Simulation summary

[r2SCAN + spin-orbit coupling] RbTlGeSe2S [C2/m]: valence spin splitting = 0.00 meV, valence spin splitting coefficient α = 0.00 eV Å, conduction spin splitting = 0.00 meV, conduction spin splitting coefficient α = 0.00 eV Å